First-principles data

1. B2 YMg [Pm-3m]: vdW-DF-cx orientation-averaged Poisson's ratio 0.282, stiffness matrix element C11 51.3 GPa, stiffness matrix element C12 36.0 GPa, stiffness matrix element C13 36.0 GPa; vs experiment: C11 = 53.3 GPa, C12 = 36.4 GPa
2. tetragonal Ti-Co-Ir compound Ti<sub>3</sub>Co<sub>2</sub>Ir [P4/mmm], recoil-free γ-ray resonance absorption by iridium-193: r2SCAN quadrupole splitting (QS) at the Ir site -1.85 mm/s, iridium electric field gradient (V<sub>zz</sub>) -12.0 ×10²¹ V/m², quadrupole asymmetry parameter for iridium 0.00
3. tetragonal AgInS<sub>2</sub>(110)/cubic TlBr(110) heterointerface: r²SCAN+rVV10 with HSE06 band edges (remark: this method missed its lab check) barrier height for electrons going from TlBr to AgInS<sub>2</sub> 0.10 eV
4. monoclinic Co-Ni-Rh compound CoNi<sub>3</sub>Rh<sub>2</sub> [C2/m]: r²SCAN + spin-orbit coupling magnetic anisotropy constant K 0.68 MJ/m³, magneto-crystalline anisotropy energy E<sub>MCA</sub> 0.076 meV per magnetic atom, μ₀H_a 1.7 T, magnetic hardness parameter 0.92, theoretical limit of the magnetic energy product (BH)_max 201 kJ/m³